Cd3Hg2S4Te [Imm2, orthorhombic] by PBEsol+D3(BJ) → calculated band gap 0.00 eV
ordered In0.25Al0.75Sb [P-43m, cubic], external pressure of 3 GPa by DD-PBE0 → calculated band gap 1.28 eV
Ni2Ge3O8 [C2/m, monoclinic] by PBEsol+U → calculated band gap 2.73 eV
MgYZnGe2 [P3m1, trigonal] by HSE06 hybrid DFT → calculated band gap 0.00 eV
AuBe5-type ZrNi5 [F-43m] by PBEsol+DMFT → calculated band gap 0.00 eV; vs expt.: band gap 0 eV (AuBe5 type, a metal, no gap)
YAgSeS [P3m1, trigonal] by BLYP → calculated band gap 1.75 eV
lucabindiite (KAs4O6Cl) by r2SCAN0 → calculated band gap 5.71 eV
Pt2PdSn [P4/mmm] by SOGGA → calculated band gap 0.00 eV
ordered Zn0.25Cd0.75Te [P-43m, cubic] by DFT-LDA → calculated band gap 0.81 eV
MgCdZnO3 [P-3m1], -1% uniaxial strain along [0001] by r2SCAN-L → calculated band gap 1.37 eV
Ag4SrAs2 [R-3m] by DFT (PBEsol) → calculated band gap 0.00 eV
Cd7S5Se2 [R3m, rhombohedral] by HISS → calculated band gap 2.01 eV